Computed values

| Crystal | Case | Functional | Remark | Result |
|---|---|---|---|---|
| InGaZnO₄ with an amorphous structure | O atom (bonded to 1 In, 1 Ga and 1 Zn; 2.63 Å from the defect) at interstitial H (charge -1; as a hydroxyl; nearest metals In at 2.6 Å, Zn at 2.6 Å, Ga at 2.7 Å, In at 2.7 Å and In at 2.7 Å) | DFT (r2SCAN) | such values missed their lab check; a learned potential made the glass; metals trap two of the electrons, and in HSE06 such forms are almost never as stable as charge +1; the sign means little, as η is near 1 | ¹⁷O C_Q -3.34 MHz; electric-field-gradient (EFG) asymmetry η 0.96 |
| amorphous In-Ga-Zn oxide (In:Ga:Zn = 3:1:1) | O atom (bonded to 4 In; 3.35 Å from the defect) at interstitial H (charge -1; as H on metal; nearest metals In at 1.9 Å, In at 2.0 Å, In at 2.7 Å, Zn at 2.9 Å and In at 3.2 Å) | LAK on r²SCAN geometries | such values missed their lab check; a learned potential made the glass; usually not the lowest form at this charge; includes a lasting rearrangement of the glass | ¹⁷O C_Q 2.64 MHz |